Simulation summary

Yb3Os2O10 (C2/m) | r²SCAN | energy of formation: -2.26 eV per atom
orthorhombic V13Rh3 (Amm2, no. 38) | r²SCAN | nearest neighbours (V–Rh): 2.51 Å | nearest neighbours (V–V): 2.51 Å